| compound | symmetry | method | remark | result |
|---|---|---|---|---|
| HfTaN | P4/nmm, No. 129 | DFT-r2SCAN | - | a-axis lattice constant 3.306 angstrom; lattice constant c 7.734 angstrom; mass density 14.67 g/cm3; average distance from each atom to its closest neighbor 2.155 angstrom; average distance between Hf and its 5 nearest neighbours 2.308 angstrom |
| CsRbKBi | F-43m, No. 216 | DFT-PBEsol | without LO-TO splitting | highest Γ-point phonon frequency 94 cm⁻¹ |